{"formula": "Mn2FeCoC4", "sg": "I-4", "case": "-3.6% uniaxial strain along [001]", "xc": "DFT-r2SCAN", "net moment [μB/atom]": 0.22}
{"formula": "Mn3Ga", "sg": "No. 25", "case": "at 4 GPa", "xc": "DFT-r2SCAN", "calculated band gap [eV]": 0.00, "lab value": "Mn3Ga (tetragonal DO22, I4/mmm) at ambient pressure: band gap = 0 eV (a metal, no gap)"}